r2SCAN predicts that a neutral Se vacancy in Pt5Se4 (space group P21/c) (site 4e at 0.49 0.54 0.36, Se-rich) has an E_form of 2.5 eV.